Computed values

α-germanium(II) telluride(112̄0) (No. 160), 8.4 Å thick | DFT-r2SCAN (remark: doubtful: it includes the strain energy of another functional's geometry) | surface energy: 0.2 J/m²
GaW₃N (No. 221) | DFT-PBEsol | density of states within about 0.4 eV of the Fermi level: 0.449 states/eV per atom
cubic rubidium trifluorocadmate, neutral V_Rb center, 40-atom simulation cell | DFT-PBEsol | mean outward shift of the defect site's first shell of neighbours: 0.161 Å | largest shift of a host atom: 0.161 Å
ordered InTe₀.₂₅Se₀.₂₅S₀.₅ (No. 8), nanosheet, 2 layers thick | DFT (LDA) (remark: doubtful) | ionization energy: 5.6 eV
ordered Sn₀.₅Ge₀.₅Te (No. 8), In_Sn center, substitution level 1/9 | LAK (remark: doubtful: it includes the strain energy of another functional's geometry) | substitution energy: -0.1 eV
HfSnSiGeO8 (I-4m2), neutral O vacancy (2-fold site), 24-atom cell, from the pure elements | DFT-PBEsol | formation energy: 5.6 eV
SnSi₂(100) (No. 74), slab thickness 8.1 Å, H-passivated | DFT-r2SCAN | electron affinity: 3.7 eV
GaInO₃ (No. 161) | DFT-PBEsol | density: 6.997 g/cm³ | mean distance to the nearest neighbour: 1.978 Å | lattice constant a: 5.264 Å | lattice constant c: 13.80 Å | mean distance from In to its 6 nearest neighbours: 2.184 Å | mean distance from Ga to its 6 nearest neighbours: 2.023 Å
ordered W₀.₅Mo₀.₅Se₂, P_Se center (next to 2 Mo and 1 W) in a sheet, substitution level 1/24 | MACE-MPA-0 (machine-learned potential) | substitution energy: 1.1 eV
WSeTe, neutral Se_Te center in a sheet, 36-atom simulation cell | DFT-PBEsol | height between the outermost atoms: 3.779 Å | mean outward shift of the defect site's first shell of neighbours: -0.011 Å | largest shift of a host atom: 0.067 Å
TaNbN2 (P-3m1), (10-10) surface, 10.1 Å film | DFT-PBEsol | calculated band gap: 0.0 eV
ordered K₁.₅Na₀.₅Se (No. 115) | DFT (LDA) | calculated band gap: 2.0 eV
cobalt monoaluminide(112̄0) (No. 166), 6.8 Å thick | DFT-PBE | work function: 4.1 eV
Ti2AlC MAX phase (P63/mmc), (10-10) surface, 10.6 Å film | DFT-PBE | calculated band gap: 0.0 eV; vs lab value: bulk Ti2AlC (MAX phase, P63/mmc): band gap 0 eV (a metal, no gap)
Mg4InSb (R-3m), (11-20) surface, 9.5 Å film | DFT-PBEsol | work function: 3.6 eV
bismuth(III) oxybromide (No. 62) | DFT-r2SCAN | static dielectric constant: 25